Calculations on Mg14CoCrO16 [Pmmm] with r²SCAN+U yield a mean Bader atomic volume of magnesium of 4.5 Å^3, a mean Bader atomic volume of cobalt of 10.0 Å^3, a mean Bader atomic volume of chromium of 8.1 Å^3 and a mean Bader atomic volume of oxygen of 13.7 Å^3.